gallium nitride, In$_\text{Ga}$–Sc$_\text{Ga}$ pair, net charge 0 e | r²SCAN (remark: such values missed their lab check, which had only other elements) | ΔE$_B$(Ga 2p) w.r.t. perfect bulk (initial-state approx., 1 atom, 4.0 Å from defect center) 0.05 eV | mean initial-state Ga 2p binding energy shift of 2 atoms at 4.2 Å from the defect centre, relative to the pristine crystal -0.01 eV | mean initial-state Ga 2p binding energy shift of 2 atoms at 4.6 Å from the defect centre, relative to the pristine crystal 0.01 eV | ΔE$_B$(Ga 2p) w.r.t. perfect bulk (initial-state approx., 1 atom, 4.7 Å from defect center) -0.01 eV